Simulation summary

| formula | symmetry | functional | remark | ω_max(Γ) [cm-1] |
|---|---|---|---|---|
| monoclinic CdSe16W4Zn3 | P2 | DFT (PBEsol) | without LO-TO splitting | 269 |